crystal & theory & remark & defect formation energy at the boundary minus that of the same defect in bulk RhAl [eV] \\
\hline
diffusion of the interstitial C along the Σ5 (310)[001] symmetric tilt grain boundary in CsCl-type RhAl & PBEsol & not checked against measurements & -2.86 \\